Simulation summary

formula, symmetry, system, method, isotropic hyperfine parameter A_iso of ¹⁴N [MHz], dipolar hyperfine coupling T of ¹⁴N (A∥ = A_iso + 2T) [MHz], e²Qq/h (¹⁴N) [MHz], asymmetry parameter η, N↑ − N↓ in the atom's Voronoi cell [electrons], s contribution to the site's PAW-sphere spin magnetisation [electrons]
beta-Si3N4, P63/m, "interstitial Si, charge +1, spin 1/2, about S6 symmetry, nucleus: N with 3 Si at 1.75 to 1.77 Å, 2.52 Å from the atom with the most spin, mean of 6 alike", HSE06, 2.66, 0.99, -1.80, 0.09, 0.022, 0.001